MgSc2N (P63/mmc), -3% biaxial strain in the (0001) plane / r²SCAN / lattice strain perpendicular to the (0001) planes: 0.962 %
Zr3O (P6322), (0001) in-plane biaxial strain of +0.5% / r²SCAN / lattice strain perpendicular to the (0001) planes: -0.355 %
D024 Pt3Ti (P63/mmc), (0001) in-plane biaxial strain of +2% / r²SCAN / lattice strain perpendicular to the (0001) planes: -1.523 %
Co3Pu (R-3m), (0001) in-plane biaxial strain of +1% / PBEsol (remark: doubtful) / lattice strain perpendicular to the (0001) planes: -0.807 %
Hf5Ge3 (P63/mcm), (0001) in-plane biaxial strain of -0.5% / r²SCAN / lattice strain perpendicular to the (0001) planes: 0.211 %
AgPt (R-3m), (0001) in-plane biaxial strain of +1% / r²SCAN / lattice strain perpendicular to the (0001) planes: -0.935 %
Ta2Cr2AlC3 (P63/mmc), -1% biaxial strain in the (0001) plane / PBEsol / lattice strain perpendicular to the (0001) planes: 0.727 %
UReB3 (P63/mmc), +1.2% biaxial strain in the (0001) plane / r²SCAN / lattice strain perpendicular to the (0001) planes: -0.575 %
HfN (P-62m), (0001) in-plane biaxial strain of -3% / r²SCAN / lattice strain perpendicular to the (0001) planes: 1.526 %
PtSnNbTe6 (R3), (0001) in-plane biaxial strain of -1% / r2SCAN+rVV10 / lattice strain perpendicular to the (0001) planes: 1.312 %
Ga2Y2Sc3N7 (R3m), (0001) in-plane biaxial strain of +2.4% / r²SCAN / lattice strain perpendicular to the (0001) planes: -1.120 %
Mn3VSe6 (R-3), (0001) in-plane biaxial strain of +0.8% / r²SCAN / lattice strain perpendicular to the (0001) planes: -0.686 %
GaMn2VO6 (R3), (0001) in-plane biaxial strain of +1.6% / r²SCAN / lattice strain perpendicular to the (0001) planes: -1.378 %
Fe3UB2 (P6/mmm), (0001) in-plane biaxial strain of +4.5% / r²SCAN / lattice strain perpendicular to the (0001) planes: -2.558 %
Ca2PdAu3In2 (P3m1), -1% biaxial strain in the (0001) plane / r²SCAN / lattice strain perpendicular to the (0001) planes: 0.962 %
AlLuB2O6 (R-3), (0001) in-plane biaxial strain of +1.6% / HSE06 / lattice strain perpendicular to the (0001) planes: -1.397 %
Zn2Cu2Sr3As4 (P-3m1), (0001) in-plane biaxial strain of +2.4% / r²SCAN / lattice strain perpendicular to the (0001) planes: -1.389 %
Sn2VHfS8 (P3m1), (0001) in-plane biaxial strain of +0.5% / rev-vdW-DF2 / lattice strain perpendicular to the (0001) planes: -0.413 %
TaWMo2Co12 (P-6m2), +2% biaxial strain in the (0001) plane / r²SCAN / lattice strain perpendicular to the (0001) planes: -1.273 %
MoTa2Se4Te2 (P3m1), (0001) in-plane biaxial strain of +3% / r2SCAN+rVV10 / lattice strain perpendicular to the (0001) planes: -1.056 %
ordered In0.2Al0.8P0.8Sb0.2 (R3m), (0001) in-plane biaxial strain of +3% / HSE06 / lattice strain perpendicular to the (0001) planes: -1.462 %
SiSe2 (P-3m1), (0001) in-plane biaxial strain of +0.75% / HSE06+D3 / lattice strain perpendicular to the (0001) planes: -0.305 %
WTa2S4Se2 (P-6m2), -1.5% biaxial strain in the (0001) plane / r2SCAN+D3(BJ) / lattice strain perpendicular to the (0001) planes: 0.408 %
GeSb4S7 (P-3m1), (0001) in-plane biaxial strain of -0.75% / r2SCAN+rVV10 / lattice strain perpendicular to the (0001) planes: 0.719 %